Simulation summary

DFT-r2SCAN run on Ir at the Mo(001)/TiN(001) coincidence interface, lowest-energy site, one solute atom per 0.79 nm², 8:9 surface unit cell match, twist angle 45°, TiN strain -0.7% and -0.7% (remark: an idealized interface, with no sites tried inside the TiN) finished: d_min(Ir-Ti) at the Ir solute = 2.42 Å, d_min(Ir-Mo) at the Ir solute = 2.65 Å, QTAIM charge of the Ir solute = -1.50 e, m_Hirshfeld of the Ir solute = 0.00 μ_B, Voronoi cell volume of the Ir solute = 15.1 Å3